{"formula": "CdZnPbSe4 (cadmium zinc lead selenide)", "sg": "I-4", "xc": "PET-OMat-S (machine-learned potential)", "Hill shear modulus [GPa]": 14.18, "isotropic Young's modulus in the Voigt–Reuss–Hill (VRH) scheme [GPa]": 35.67, "stiffness matrix element C11 [GPa]": 35.70, "stiffness matrix element C12 [GPa]": 19.81, "stiffness matrix element C13 [GPa]": 18.72, "stiffness matrix element C33 [GPa]": 34.91}
{"formula": "SrHfTeO6", "sg": "P312", "case": "cell parameters taken from SrPtTeO6", "xc": "DFT (r2SCAN)", "Hill shear modulus [GPa]": 45.98, "isotropic Young's modulus in the Voigt–Reuss–Hill (VRH) scheme [GPa]": 122.0, "stiffness matrix element C11 [GPa]": 244.5, "stiffness matrix element C12 [GPa]": 139.2, "stiffness matrix element C13 [GPa]": 70.22}